| formula | theory | result |
|---|---|---|
| Ir3Cu/Ir(111) slab strained by +1% and held at 250 °C | RPBE | d-band centroid -1.92 eV; minimum exchange energy with the second layer 0.23 eV; E_ads(CO) -1.91 eV |
| Rh3Cu/Ru(0001) slab strained by +1.5% and held at 250 °C | VASP (RPBE) | d-band centroid -1.63 eV; minimum exchange energy with the second layer 0.67 eV; E_ads(CO) -1.54 eV; C–O stretch frequency of on-top CO 2022 1/cm |
| Rh3Pt/Rh(111) slab strained by −2% and held at 220 °C | Our DFT code (PBE) | d-band centroid -2.05 eV; minimum exchange energy with the second layer 0.44 eV; E_ads(CO) -1.72 eV; C–O stretch frequency of on-top CO 2043 1/cm; Θ_CO 0.50 ML |
| Pt3Sn/Pt(111) slab strained by +1.8% and held at 160 °C | RPBE | d-band centroid -2.25 eV; minimum exchange energy with the second layer 0.42 eV |
| Pt/Re/Os(0001) at −1% strain, 170 °C | VASP (RPBE) | d-band centroid -2.76 eV; minimum exchange energy with the second layer 1.05 eV; E_ads(CO) -0.963 eV; metal–adsorbate stretching frequency of CO adsorbed atop 451 1/cm; C–O stretch frequency of on-top CO 2069 1/cm |
| Au/Ir(111) slab with an applied strain of +2% | Our DFT code (PBE) | d-band centroid -3.66 eV; minimum exchange energy with the second layer 1.49 eV; oxygen reduction overpotential 0.802 V; dissolution potential 1.61 V |
| (111) surface of palladium strained by −2% and held at 200 °C | VASP (RPBE) | d-band centroid -1.61 eV; minimum exchange energy with the second layer 0.00 eV; metal–adsorbate stretching frequency of CO adsorbed atop 442 1/cm; temperature for thermal desorption 486 K |
| Pt supported on Re-covered Ru(0001) at 190°C under an external strain of −0.2% | RPBE | d-band centroid -2.97 eV; minimum exchange energy with the second layer 0.27 eV; E_ads(CO) -0.913 eV |
| Au3Pd overlayer on the Pd(111) substrate at 100 °C | VASP (RPBE) | d-band centroid -2.94 eV; minimum exchange energy with the second layer 0.22 eV; C–O stretch frequency of on-top CO 2071 1/cm; temperature for thermal desorption 280 K |
| Pd/Ir(111) slab with an applied strain of −1% | VASP (RPBE) | d-band centroid -2.06 eV; minimum exchange energy with the second layer 0.57 eV; vertical distance of OH above the scaling line 0.07 eV; oxygen reduction overpotential 0.666 V |
| (111) surface of iridium strained by +1.5% and held at 250 °C | Our DFT code (PBE) | d-band centroid -2.33 eV; minimum exchange energy with the second layer 0.00 eV; C–O stretch frequency of on-top CO 2045 1/cm; Θ_CO 0.50 ML |
| +1.5%-strained Pd/Pt(111) at 180 °C | Our DFT code (PBE) | d-band centroid -1.84 eV; minimum exchange energy with the second layer -0.04 eV; E_ads(CO) -1.88 eV; metal–adsorbate stretching frequency of CO adsorbed atop 465 1/cm |
| Rh3Ag/Rh(111) at +1.5% strain | RPBE | d-band centroid -1.59 eV; minimum exchange energy with the second layer 1.11 eV; vertical distance of OH above the scaling line 0.06 eV |
| Pt3Pd overlayer on the Ir(111) substrate at 50 °C | VASP (RPBE) | d-band centroid -2.36 eV; minimum exchange energy with the second layer 0.44 eV; metal–adsorbate stretching frequency of CO adsorbed atop 488 1/cm; temperature for thermal desorption 326 K; Θ_CO 0.29 ML |
| Ir3Zn on Ir(111) with an interlayer of Ru (T = 50 °C, strain = +2%) | Our DFT code (PBE) | d-band centroid -1.98 eV; minimum exchange energy with the second layer 0.03 eV; E_ads(CO) -1.96 eV; metal–adsorbate stretching frequency of CO adsorbed atop 493 1/cm; C–O stretch frequency of on-top CO 2020 1/cm |
| Pd3Ag/Pd(111) slab strained by −2% and held at 60 °C | VASP (RPBE) | d-band centroid -1.59 eV; minimum exchange energy with the second layer 0.20 eV; E_ads(CO) -1.62 eV; Θ_CO 0.50 ML |
| Pt/Rh/Pt(111) at −1.3% strain, 150 °C | Our DFT code (PBE) | d-band centroid -2.48 eV; minimum exchange energy with the second layer 0.32 eV; metal–adsorbate stretching frequency of CO adsorbed atop 494 1/cm; temperature for thermal desorption 430 K; Θ_CO 0.51 ML |
| Pd3Pt/Ag/Pd(111) at −1% strain, 50 °C | VASP (RPBE) | d-band centroid -1.49 eV; minimum exchange energy with the second layer 0.23 eV; E_ads(CO) -1.46 eV; Θ_CO 0.49 ML |
| Pt supported on Os-covered Pd(111) at 150°C under an external strain of −1% | Our DFT code (PBE) | d-band centroid -2.92 eV; minimum exchange energy with the second layer 0.13 eV; E_ads(CO) -1.49 eV; metal–adsorbate stretching frequency of CO adsorbed atop 476 1/cm; C–O stretch frequency of on-top CO 2068 1/cm |
| Ag3Pd/Ag(111), 150 °C | Our DFT code (PBE) | d-band centroid -3.85 eV; minimum exchange energy with the second layer -0.27 eV; E_ads(CO) -1.20 eV; metal–adsorbate stretching frequency of CO adsorbed atop 430 1/cm; Θ_CO 0.25 ML |
| Cu/Ir(111) | VASP (RPBE) | d-band centroid -2.10 eV; minimum exchange energy with the second layer 0.69 eV; oxygen reduction overpotential 1.63 V; overpotential for the hydrogen evolution reaction 0.00 V |
| Pd/Pt/Au(111) at 150 °C | Our DFT code (PBE) | d-band centroid -1.68 eV; minimum exchange energy with the second layer -0.07 eV; metal–adsorbate stretching frequency of CO adsorbed atop 482 1/cm; C–O stretch frequency of on-top CO 2054 1/cm |
| Au3Cu overlayer on the Pd(111) substrate at 100 °C | VASP (RPBE) | d-band centroid -3.02 eV; minimum exchange energy with the second layer -0.14 eV; C–O stretch frequency of on-top CO 2074 1/cm; temperature for thermal desorption 102 K |
| +2% strained Au(111) with a surface layer of Pd and a subsurface layer of Rh | RPBE | d-band centroid -1.83 eV |
| Pd3Rh on Rh/Pt(111) with an applied strain of +1.5% | RPBE | d-band centroid -1.99 eV |
| Pt/Pd/Ir(111) at 200 °C | Our DFT code (PBE) | d-band centroid -2.36 eV; minimum exchange energy with the second layer 0.02 eV; metal–adsorbate stretching frequency of CO adsorbed atop 487 1/cm; temperature for thermal desorption 444 K; Θ_CO 0.41 ML |
| Pt3Ga on Ir(111) with an interlayer of Os (T = 150 °C, strain = −2%) | VASP (RPBE) | d-band centroid -2.70 eV; minimum exchange energy with the second layer 0.69 eV; E_ads(CO) -0.943 eV; metal–adsorbate stretching frequency of CO adsorbed atop 471 1/cm |
| Rh3Cu/Ir(111) slab strained by −0.3% and held at 180 °C | Our DFT code (PBE) | d-band centroid -1.86 eV; minimum exchange energy with the second layer -0.05 eV; C–O stretch frequency of on-top CO 2023 1/cm; temperature for thermal desorption 584 K; Θ_CO 0.75 ML |
| Ru(0001) at −2% strain, 200 °C | Our DFT code (PBE) | d-band centroid -1.54 eV; minimum exchange energy with the second layer 0.00 eV; C–O stretch frequency of on-top CO 1998 1/cm; temperature for thermal desorption 540 K; Θ_CO 0.74 ML |
| Rh3Ag-covered ruthenium (0001) slab strained by −2% | VASP (RPBE) | d-band centroid -1.75 eV; minimum exchange energy with the second layer 0.51 eV; vertical distance of OH above the scaling line 0.05 eV; oxygen reduction overpotential 1.15 V |